Calculated properties

a mean-field microkinetic model on optB88-vdW//rev-vdW-DF2 (worse than guessing on published processes) predicts that AB-type thermal Ru ALD on Ru(10-11) (A = Ru(EtPh)(chd), B = O2) (doses: 10 Pa for 2 s then 100 Pa for 10 s, with 5 s purges, PhEt: ethylbenzene, chd: 1,3-cyclohexadiene) (remark: this model missed its lab check; the model has no sink for the precursor's carbon, so any that stays limits growth; saturation is unsure, as dense layers rebuild the surface; self-limited growth) has a net growth per cycle of ruthenium at a deposition temperature of 200 °C of 8.1 atoms/nm², a net growth per cycle of ruthenium at a deposition temperature of 300 °C of 4.9 atoms/nm² and a net growth per cycle of ruthenium at a deposition temperature of 400 °C of 3.8 atoms/nm².